At the HSE06@PBE level, a sheet of PdPtSe2S2 [P-1] (2 layers) shows a calculated band gap of 1.80 eV.